DFT results

a single Mo adatom on Cu(111) with Ge in a quarter of its top layer by r²SCAN+rVV10 in VASP (remark: not checked against measurements; the added element's arrangement is assumed) → hopping diffusion barrier E_hop along the lowest-barrier direction 0.069 eV